Simulation summary

The reaction O-H* + O-Si(SiCl3)Cl2* → (O)2Si(SiCl3)Cl* + HCl (later ligand exchange; following O-H* + Si2Cl6 → O-Si(SiCl3)Cl2* + HCl; the grafted Si is bonded to one O of the surface; SiCl3 = trichlorosilyl) on 2×1-reconstructed Si(100) with OH and H sharing each dimer and no alternation of the OH side along the row (1.18 nm² surface cell) was studied in ωB97M-V//r2SCAN+rVV10 (remark: not checked against measurements), where its overall reaction energy to separated products, best site found equals 0.45 eV.
surface decomposition of CHCHCHCHCH* to CHCHCHCCH* + H* on the Si termination of NbSi2(10-12) was studied in RPBE//rev-vdW-DF2, where its reaction barrier measured from the adsorbed reactant equals 0.76 eV.